Computed values

Compound & Space group & Case & Theory & Remark & Result \\
\hline
F-terminated m-HfO2(-111) (18.3 F nm⁻²) & - & In atom (in C2H6In; bonded to 2 C, and to 2 F of the surface) of reacted InMe3 (split into C2H6In (on F) and CH3 (on Hf)), adsorbed at a surface density of 0.76 × 10¹⁴ per cm² & r2SCAN ΔSCF on r2SCAN+rVV10 geometries & its lab check passed, but had no case like this; the surface is metastable, as it has a lower form; its calibration, in a metal, may not carry over; other products may be lower & EB(In 3d5/2) (adsorbate-free surface E_vac = 0, calibrated to one experimental line) 452.13 eV \\
gas-phase reaction PdCp(allyl) + NH3 → PdCp(NH2) + propene & - & - & PBE0-D3(BJ) & not checked against measurements; a ground state's spin is unsure & enthalpy of reaction at 298 K 153.6 kJ mol⁻¹; entropy change of the reaction at 298 K and 1 bar 47 J/(mol K) \\
bare Pt(111) & - & tetrakis(dimethylamido)hafnium adsorbed on a full inhibitor layer of 3-hexyne (bound by hexyne → C6H9* + ½ H2; 3.0 per nm²), less one molecule per cell,, 1.67 nm² cell & transition-state theory on optB88-vdW//r2SCAN+rVV10 & not checked against measurements; with estimated vibrations & kB T² d ln k_des/dT for molecular desorption at 250 °C 1.12 eV; base-10 logarithm of the rate constant for desorption of the intact molecule in s⁻¹ at 150 °C 5.7; base-10 logarithm of the rate constant for desorption of the intact molecule in s⁻¹ at 250 °C 8.3; base-10 logarithm of the rate constant for desorption of the intact molecule in s⁻¹ at 350 °C 10.0 \\
InGaZnO4 quenched into the amorphous state at 270 K ps⁻¹ & - & Zn atom (bonded to 4 O; 2.33 Å from the defect) at interstitial H (charge +1; as a hydroxyl; nearest metals Zn at 2.3 Å, In at 2.5 Å, Zn at 2.8 Å, In at 2.9 Å and Zn at 3.1 Å) & LAK on r2SCAN geometries & such values missed their lab check; a learned potential made the glass & C_Q (e²qQ/h) of ⁶⁷Zn 19.7 MHz \\
gaseous W(CO)2 & - & name: dicarbonyltungsten & ωB97M-V//ωB97X-D3(BJ) & the singlet is spin-contaminated, so the true gap is probably about twice this & S–T gap E_singlet − E_triplet (without ZPVE) 0.26 eV \\
the reaction CuI* + B* → Cu* + BI* on Cu(111) & - & - & harmonic transition-state theory on rev-vdW-DF2 & this method missed its lab check on barriers; the saddle is only one stage's, and another may be higher; DFT didn't follow the whole path & log10(k_rev/s⁻¹) at 300 °C, per site at unit coverages 10.7 \\
amorphous GeS2 & - & one Ar atom & transition-state theory on rev-vdW-DF2 on r2SCAN+rVV10 geometries & not checked against measurements; a learned potential made the glass; uncertain by an order of magnitude or more; a real film may be far more permeable; in some cells the top is approximate, as no saddle converged, or what the saddle joins is unconfirmed, or the barrier is only a lower bound for its path & common logarithm of the infinite-dilution permeability in mol m⁻¹ s⁻¹ Pa⁻¹ at T = 25 °C (median of 5 supercells) -24.2; common logarithm of the infinite-dilution permeability in mol m⁻¹ s⁻¹ Pa⁻¹ at T = 200 °C (median of 5 supercells) -20.3; common logarithm of the infinite-dilution permeability in mol m⁻¹ s⁻¹ Pa⁻¹ at T = 400 °C (median of 5 supercells) -18.4 \\
diamond cubic silicon & - & point defect Ir(i), spin magnetic moments of 1 and 0 μB in charge states 0 and -1, respectively & HISS & such values missed their lab check & vertical luminescence energy for conduction-band electron capture, initial defect charge 0 0.31 eV; vertical electron photoionization energy of the defect in charge state -1 0.75 eV; Eem for hole capture at q = -1 (vertical, if radiative) 0.68 eV; optical ionization energy (vertical) for hole detrapping from charge 0 1.11 eV \\
amorphous In-Ga-Zn oxide (In:Ga:Zn = 1:3:2) & - & O atom (bonded to 2 Ga; 3.97 Å from the defect) at interstitial H (charge -1; as H on metal; nearest metals Zn at 1.7 Å, Zn at 1.7 Å, Zn at 2.4 Å, Zn at 3.1 Å and In at 3.1 Å) & HSE06 on r2SCAN geometries & such values missed their lab check; a learned potential made the glass; usually not the lowest form at this charge & oxygen-17 quadrupolar coupling C_Q 4.87 MHz \\
amorphous indium gallium zinc oxide (In:Ga:Zn = 2:1:2 in atomic ratio) with interstitial hydrogen & - & independent structural model 2 with 161 atoms & HSE06 (relaxed in HSE06) + transition-state theory with r2SCAN prefactors & a learned potential made the glass; the activation energy is too high, to judge by measurements & log10 of the defect diffusivity in cm²/s, charge +1, 100 °C -21.2; log10 of the defect diffusivity in cm²/s, charge +1, 200 °C -16.9; log10 of the defect diffusivity in cm²/s, charge +1, 300 °C -14.1; log10 of the defect diffusivity in cm²/s, charge +1, 400 °C -12.1 \\
surface reaction SiFI2_ads → SiFI_ads + I_ads on C54-type TiSi2(131) terminated by both Si and Ti atoms (axis convention a < b < c) & - & - & RPBE//rev-vdW-DF2 & not checked against measurements & surface reaction energy ΔE, each adsorbate in its own cell -0.80 eV \\
ruthenium aluminide & Pm-3m & chlorine interstitial migration & RPBE on rescaled r2SCAN geometries & not checked against measurements; the small cell strains the saddle, raising its energy & 3D migration energy barrier Em without zero-point correction 1.21 eV; ZPE-corrected 3D migration barrier (ZPE from r2SCAN) 1.19 eV \\
near-interface oxygen vacancy in a-Al2O3/a-InGaZn4O7 & - & interface 2, depth 5.0 Å into a-InGaZn4O7, CN(Ga) = 1, CN(In) = 3, CN(Zn) = 1, Fermi energy at the a-InGaZn4O7 VBM, molecular O2 as reference & HISS & one site in one model; not checked against measurements & formation energy (q = +1) 0.65 eV; formation energy (q = 0) 3.50 eV \\
amorphous In-Ga-Zn oxide (In:Ga:Zn = 2:1:1) & - & In atom (bonded to 5 O; 3.94 Å from the defect) at an O vacancy (charge +2; the missing O was bonded to 1 In, 1 Ga and 2 Zn; nearest metals Zn at 1.9 Å, In at 2.4 Å, Zn at 2.8 Å, Ga at 2.8 Å and Ga at 3.6 Å) & HSE06 on r2SCAN geometries & such values missed their lab check, which had only other elements; a learned potential made the glass; includes a lasting rearrangement of the glass & QCC C_Q for In-115 260 MHz \\
amorphous oxide with a metal composition of In:Ga:Zn = 5:1:6 & - & Ga atom (neighbours O at 1.82, 1.90, 1.94 and 1.96 Å; H at 1.78 Å; nearest metal Zn at 3.11 Å; 1.78 Å from the defect) at interstitial H (charge 0; as H on metal; nearest metals Ga at 1.8 Å, Zn at 2.6 Å, Zn at 2.7 Å, Ga at 2.7 Å and In at 3.1 Å) & HSE06 on r2SCAN geometries & a learned potential made the glass; this method's Ga and In couplings were 30 to 70% too small in two measured radicals; the isotropic part lacks core polarization; this form is never the stable one in HSE06 & Fermi contact term of the ⁶⁹Ga nucleus -147 MHz; ⁶⁹Ga principal HFCC (smallest in magnitude) -118 MHz; ⁶⁹Ga hyperfine coupling Ayy (intermediate-magnitude principal value) -159 MHz; principal value of A(⁶⁹Ga) with the largest magnitude -163 MHz \\
ZrF4(PH3)⁻(g) → ZrF3(PH3)(g) + F⁻(g) & - & - & ωB97M-V//ωB97X-D3(BJ) & not checked against measurements & ΔE of dissociation at 0 K 3.66 eV \\
In3AlAs4 & P-43m & point defect F(As), ordered alloy & r2SCAN+rVV10 & - & QTAIM charge of the F atom with the defect in the +2 charge state -0.93 e; QTAIM charge of the F atom with the defect in the 0 charge state -0.95 e \\
(CH3)2NNH2* → CH3N(CH2)NH2* + H* on EtCp-precovered Ru(0001) (1.9 EtCp/nm²) & - & A = 1.59 nm² & optB88-vdW//rev-vdW-DF2 & the same calculation in rev-vdW-DF2 missed its lab check on clean surfaces' barriers & transition-state energy relative to the adsorbed reactant 0.81 eV \\
gaseous SiF3(OH) & - & name: trifluoro(hydroxy)silane & ωB97M-V//ωB97X-D3(BJ) & - & energy of the optimised cation relative to the vertically ionised molecule -0.95 eV \\
zirconium silicate & I4_1/amd & point defect F(O) & HSE06 hybrid DFT & the host's gap may be too narrow; this method missed its lab check & (1+/1-) level relative to the valence band maximum 5.43 eV; (1+/1-) level's depth below the conduction band minimum 1.02 eV \\
wurtzite-type AlN with scandium substituted on 33.3% of the cation sites & - & Al32Sc16N48 SQS (one configuration), (0001) film strained biaxially by +3%, homogeneous +P to -P or reverse switching through the layered hexagonal structure & DFT (PBEsol) & - & spontaneous polarization Ps (half the switched charge along c) 79.5 μC/cm² \\
InMe3 adsorbed on bare W(110) & - & coverage 0.88 per nm², reacted: split into InCH3 (on W) and 2 × CH3 (on W), 2 In-C bonds opened & r2SCAN+rVV10 & - & Bader charge of the adsorbate, summed over its original atoms -1.05 e; Δφ upon adsorption -0.83 eV \\
adsorbed layer of chlorine atoms on the Si termination of hexagonal-phase MoSi2(10-11) & - & A = 1.07 nm² & optB88-vdW//rev-vdW-DF2 & not checked against measurements & average formation energy per adsorbate at a coverage of 0.9 nm⁻², relative to gas-phase Cl2 -2.21 eV; average formation energy per adsorbate at a coverage of 3.7 nm⁻², relative to gas-phase Cl2 -2.03 eV \\
NH2/NH-terminated β-Si3N4(0001) (6.0 NH2 nm⁻², 6.0 NH nm⁻²) & - & reaction N-H* + ZnEt2 → N-ZnEt* + C2H6 (first ligand exchange), surface supercell of 1.50 nm² & r2SCAN+rVV10 & - & d(H–C) at the TS (bond formed) 1.48 angstrom; d(Zn–N) at the TS (bond formed) 2.00 angstrom; TS bond length of the N–H bond that is cleaved 1.29 angstrom; TS bond length of the Zn–C bond that is cleaved 2.29 angstrom; lower bound on the imaginary vibrational wavenumber of the transition state 1440 1/cm \\